First-principles data

## B2 AlPt [Pm-3m]
PET-OMat-S (machine-learned potential) results
volume: 14.8 Å³ per atom

## BaSr2Ti3O9 [Cmmm, #65]
DFT-PBEsol results
mean electron effective mass: 0.55 electron masses

## Ge6SSe2Te3 [C2, #5], +1% biaxial (001) strain at constant perpendicular cell length
DFT-PBE results
mean distance to the nearest neighbour: 2.668 Å
shortest distance from Ge to its first shell of neighbours: 2.465 Å
longest distance from Ge to its first shell of neighbours: 3.168 Å

## SnSiO4 [P2_1, #4], uniaxially strained by -1.5% along [001]
MACE-MPA-0 (machine-learned potential) results
energy relative to the unstrained cell: 0.498 meV/atom
uniaxial stress, positive in tension: -0.552 GPa

## Ge4Si [Imma, #74], (001)-plane biaxial strain: -3%
DFT-PBEsol results
mean in-plane stress, positive in tension: -4.579 GPa

## Ca2SO [P4/mmm], on the lattice of Cd2SO
DFT-PBEsol results
mean distance to the nearest neighbour: 2.501 Å
mean distance from the Ca site to its 6 nearest neighbours: 2.541 Å

## TaNb2AsO10 [Pm]
revTPSS results
theoretical band gap: 1.55 eV

## WMo3S8 [Cmcm, #63]
HSE06@PBE results
theoretical band gap: 1.29 eV

## Zr4Co2In5 [P2/m, #10]
DFT-PBE results
volume: 20.6 Å³ per atom

## Sc3In2GaN6 [P3m1, #156]
PET-OMAD-S (machine-learned potential) results
lowest optical phonon at the zone centre (negative if imaginary): 74.52 cm⁻¹

## Sn2Si4C5Ge [Cm, #8], strained +6.75% in shear between [010] and [100]
DFT (r2SCAN) results
mean distance to the nearest neighbour: 1.959 Å
shortest distance from C to its first shell of neighbours: 1.853 Å
longest distance from C to its first shell of neighbours: 2.023 Å

## Ge2SiN4 [P2_1/m, #11], (001)-plane biaxial strain: -1.5%
DFT-PBEsol results
energy relative to the unstrained cell: 6.704 meV/atom
mean in-plane stress, positive in tension: -6.033 GPa

## Al8Se7S [P3m1, #156]
PET-MAD-S 1.6+D3(BJ) (machine-learned potential) results
elastic constant C44: 11.71 GPa

## LiBiS3 [R-3c]
r²SCAN+D4 results
theoretical band gap: 0.00 eV

## In2Ga2Se3Te [Fmm2], +5.4% shear strain between [010] and [001]
optB86b-vdW results
theoretical band gap: 0.00 eV

## Pb2SSe, two-dimensional (2D) nanosheet
LDA (VWN) results
remark: doubtful
mean electron effective mass: 0.13 electron masses

## NiFe [Cm], +1% biaxial strain in the (001) plane
MEAM (force field) results
energy relative to the unstrained cell: 1.709 meV/atom
mean in-plane stress, positive in tension: 2.353 GPa

## FeSe, two-dimensional (2D) nanosheet, +0.8% equibiaxial in-plane strain
DFT-PBE results
remark: doubtful
mean distance to the nearest neighbour: 2.303 Å
height between the outermost atoms: 2.729 Å
shortest distance from Se to its first shell of neighbours: 2.303 Å
longest distance from Se to its first shell of neighbours: 2.303 Å

## AlInN2 [Pm], Pm order with 44% unlike pairs
SCAN results
remark: doubtful: it includes the strain energy of another functional's geometry
formation energy: -0.49 eV per atom

## YInGaN3 [Imm2, #44]
PET-MAD-S 1.6 (machine-learned potential) results
volume: 12.3 Å³ per atom

## La2ScLuO6 [Pm], -0.5% uniaxial strain along [001]
CHGNet 0.3.0 (machine-learned potential) results
energy relative to the unstrained cell: 0.095 meV/atom
uniaxial stress, positive in tension: -0.431 GPa

## HfVS4 [P-4m2, #115]
DFT-PBE results
density of states within about 0.2 eV of the Fermi level: 0.529 states/eV per atom
spin polarisation near the Fermi level: 86.29 %
largest spin moment on one atom: 1.272 μB

## SnPtSe4 [P2/m, #10], (100)-plane biaxial strain: -0.5%
rev-vdW-DF2 results
theoretical band gap: 0.00 eV

## Cu7MnAs4 [P-42m], at 1 GPa
DFT-PBE results
lattice constant a: 5.952 Å
lattice constant c: 5.555 Å
density: 6.745 g/cm³
mean distance to the nearest neighbour: 2.379 Å
mean distance from the Cu site to its first shell of neighbours: 2.712 Å